DFT results

Task: estimate the DFT-PBEsol result for the (10-10) surface of Al3Au2Hf3Ir in #189 (17.3 Å thick film).
Answer: work function 3.75 eV

Q: What does mBEEF give for the (110) surface of Ir3Ru in #123 (7.6 Å thick film)?
A: The work function is 5.61 eV.

Q: What does DFT-r2SCAN give for a (001) film of ErGeTi (ca. 8 Å thick, outermost erbium exchanged for lanthanum) (remark: doubtful)?
A: The work function is 2.66 eV.

Q: What does HSE12 give for the (101) surface of Ta2W3 in #123 (12.5 Å thick film)?
A: The work function is 3.71 eV.